Calculations on the band of the bend of SiH bonded to three Si (4 modes per cell) at the reacting site after the step SiH2Cl2(g) → SiH2Cl* + Cl* (at two bonded surface atoms (bare Ge and bare Ge)) on Si(110) with adsorbed H covering the rest of the surface (1.3 nm² cell) with GGA-PBEsol (remark: not checked against measurements; the product may have lower forms; rough, from few k-points) yield an in-plane IR intensity per cell (x + y) of 930 km/mol.
With GGA-PBEsol, we obtain for the band of the bend of OH bonded to Hf and Si (one mode per cell) at the reacting site before the step O-HfCl3* + H2O → O-HfCl2(OH)* + HCl (earlier: HfCl4 binds at O-H and loses Cl as HCl) on α-cristobalite SiO2(101) with a single-silanol density of 4.9 nm⁻² (1.6 nm² cell) (remark: not checked against measurements) a surface-normal component of the infrared intensity per cell of 110 km/mol.